Simulation summary

## Ta₃N₅ in non-crystalline form, reaction Ta-N + H2 → Ta-H + H-N of one molecule with one Ta-N bond, at one 2.15 Å bond picked as typical, with the attacked Ta bonded to 6 N, and the leaving N to 4 Ta at angles of 77°, 103° and 163° to the bond, with the molecule beside it, before it reacts
r²SCAN+rVV10 results
remark: a learned potential made the glass; other bonds change too
leaving-group distance d(Ta–N_lg) at the attacked Ta: 2.12 Å
distance between the attacked Ta and the attacking H of the molecule: 2.02 Å
interatomic distance between the reacting molecule's attacking H and the migrating H: 0.77 Å
distance d(N–H) between the leaving and transferred atoms: 2.13 Å